Calculated properties

LiFe$_{5}$ (No. 123) by DFT (r2SCAN) → lowest zone-centre optic mode frequency (negative when imaginary) 63.53 cm-1